With r²SCAN, we obtain for Au_Ga at the Ga core of the 30° Shockley partial dislocation in As1 Ga1 in F-43m (Burgers vector 1/6⟨112⟩, line along ⟨110⟩, glide plane (111), core structure: glide set, with its core atoms paired along the line, one defect per 16.0 Å of line) (remark: this method missed its lab check in Si) a binding energy to the dislocation (positive = attractive) for a mid-gap Fermi level, charge state 0 at the core and -1 in the bulk of 1.06 eV, a defect–dislocation binding energy for q = +1, positive for attraction of 1.54 eV and a defect–dislocation binding energy for q = 0, positive for attraction of 1.27 eV.
Calculations on Cr on Si's site at the Si core of the Frank partial of vacancy type in SiC in P63mc (4H polytype, Burgers vector 1/4[0001], line along ⟨11-20⟩, fault plane (0001), lowest core structure found, one defect per 12.3 Å of line) with HSE06 on r2SCAN geometries (remark: the same calculation in r2SCAN missed its lab check in Si) yield a binding energy to the dislocation (positive = attractive) for a mid-gap Fermi level, charge state -1 at the core and 0 in the bulk of 1.35 eV, a defect–dislocation binding energy for q = 0, positive for attraction of 1.19 eV and a defect–dislocation binding energy for q = -1, positive for attraction of 2.15 eV.
With r²SCAN, we obtain for Ge on Si's site at the 90° Shockley partial in Si in Fd-3m (Burgers vector 1/6⟨112⟩, line along ⟨110⟩, glide plane (111), core structure: glide set, with the single-period reconstruction, one defect per 15.4 Å of line) (remark: this method missed its lab check) a defect–dislocation binding energy for q = 0, positive for attraction of 0.09 eV.